DFT results

orthorhombic Ga2Ir (space group Cmcm) was studied in HSE06+SOC, where its undoped Seebeck coefficient at 900 K in the density-of-states scattering model equals 6 uV/K.

hexagonal NiWP2 (space group P63/mmc) was studied in HSE06+SOC, where its undoped Seebeck coefficient at room temperature in the density-of-states scattering model equals 4 uV/K, its undoped Seebeck coefficient at 600 K in the density-of-states scattering model equals 7 uV/K and its undoped Seebeck coefficient at 900 K in the density-of-states scattering model equals 10 uV/K.